Calculated properties

gaseous TiMe3 (name: trimethyltitanium) was studied in ωB97M-V//ωB97X-D3(BJ), where its Ti 3d character of the vertically ionized orbital equals 76 %, its Ti 4s character of the vertically ionized orbital equals 14 %, its C 2p character of the vertically ionized orbital equals 6 %, its proportion of the orbital losing an electron on vertical ionization that is not described by the free atoms' occupied shells equals 4 % and its √⟨r²⟩ of the orbital emptied upon vertical ionization equals 1.3 angstrom.
The reaction AlHMe2 → AlMe2* + H* (dissociative adsorption) on bare Mo(110) (1.12 nm² cell) was studied in RPBE//r2SCAN+rVV10 (remark: r2SCAN+rVV10 missed its lab check on barriers; a barrierless path may exist), where its Ea from the adsorbed state equals 0.07 eV, its energy of the transition state above the separated reactants equals -1.65 eV and its ΔE‡_rev equals 0.10 eV.